Simulation summary

WMo10 (space group C2/m), (100) surface, 9.5 Å film by r²SCAN+SOC → workfunction 4.31 eV
rhombohedral Cu3Pt3Co(11-20) surface (space group R3m), 5.3 Å slab by DFT-LDA (remark: doubtful: it includes the strain energy of another functional's geometry) → surface energy per unit area 2.57 J m⁻²
monoclinic InSbTe3 (space group P2/m) by r²SCAN+D4 (remark: doubtful: it includes the strain energy of another functional's geometry) → formation energy per atom -0.26 eV/atom
trigonal Al2Ta5TiC4 (space group P-3m1), Zr incorporated on the Ta sublattice (Zr_Ta) (site 2 of 3), 1 of 20 replaced by DFT (PBEsol) → substitution energy E_sub -0.28 eV
orthorhombic SnGa3Co2 (space group Fmm2) by r2SCAN meta-GGA → DOS near EF (about ±0.4 eV) 0.577 states/eV per atom
InAl4AsPSb3 (space group Cm) by DFT (PBEsol) → formation energy per atom -0.21 eV/atom
tetragonal Zn4MgCa2Ge3 (space group P-4m2), In incorporated on the Mg sublattice (In_Mg), 1 of 4 replaced by r2SCAN meta-GGA → DOS near EF (about ±0.4 eV) 0.189 states/eV per atom
orthorhombic HgBa2Sb2(100) surface (space group Cmc21), 7.3 Å slab by HSE06 hybrid DFT → calculated electronic band gap 1.09 eV
FeRhCu2 (space group I-4m2) by HSE06 hybrid DFT (remark: doubtful: it includes the strain energy of another functional's geometry) → formation energy per atom -0.12 eV/atom
tetragonal GeSiC(110) surface (space group I41md), 7.1 Å slab by WC → ionization potential (IP) 5.15 eV
orthorhombic magnesium cyanamide (MgCN2) (space group Pnma), (010)-oriented surface, 4.9 Å slab by HSE06 hybrid DFT → calculated smallest valence-to-conduction band gap at the same k-point 4.320 eV
tetragonal dichromium boride, O incorporated on the B sublattice (O_B), doped with 12.5% oxygen by r2SCAN meta-GGA → DOS near EF (about ±0.4 eV) 0.791 states/eV per atom
monoclinic Cu2Pd6Ge(001) surface (space group C2/m), 15.4 Å slab by r2SCAN meta-GGA → surface energy per unit area 1.85 J m⁻²
orthorhombic sodium tetrafluoroaluminate (NaAlF4) (space group Cmcm) by HSE06 hybrid DFT → calculated electronic band gap 9.21 eV
BaIr2O6 (space group P-31m), neutral Ir vacancy, 27-atom cell by r2SCAN meta-GGA → avg. 1NN radial relaxation around the defect (+ outward, − inward) 0.346 Å, maximum displacement of a host atom from its unrelaxed position 0.440 Å
HfCrSi (space group Pnma), (100) surface, 13.3 Å film by r2SCAN meta-GGA (remark: doubtful) → workfunction 3.39 eV
trigonal Ni6PtCo2Fe3 (space group P3m1) by HISS (remark: doubtful: the cell isn't fully relaxed) → DOS near EF (about ±0.4 eV) 0.379 states/eV per atom, spin polarization near the Fermi level -40.91 %, highest spin moment of any atom 3.465 μ_B
monoclinic SbAlTe3(010) surface (space group P21/m), 6.1 Å slab by DFT-LDA (remark: doubtful: it includes the strain energy of another functional's geometry) → surface energy per unit area 0.35 J m⁻²
tetragonal Ca2SrBaSb2O(100) surface (space group I4mm), 9.6 Å slab by r2SCAN meta-GGA → surface energy per unit area 0.88 J m⁻²
monoclinic CoFe5Mn2Hf4 (space group C2/m) by DFT (PBEsol) → density 11.92 g/cc, average nearest-neighbor distance ⟨dNN⟩ 2.552 Å, cell length a 8.463 Å, lattice constant b 4.837 Å, c-axis lattice parameter 8.394 Å, conventional unit-cell parameter β 109.6 degrees
trigonal VMnInF6 (space group P312) by PET-OMat-S (machine-learned potential) → minimum optical phonon frequency ω_min at the Γ point (imaginary modes negative) 63.71 1/cm
monoclinic InZn12 (space group C2/m), neutral In antisite on the Zn site (In_Zn) (site 3 of 3), calculated in a cell of 26 atoms by DFT (PBEsol) → DOS near EF (about ±0.4 eV) 0.302 states/eV per atom
rhombohedral B2PSb (space group R3m) by r2SCAN meta-GGA → calculated electronic band gap 0.43 eV
SrLa2 (space group P-3m1), (10-10) surface, 16.4 Å film by SevenNet-0 (machine-learned potential) → surface energy per unit area 0.18 J m⁻²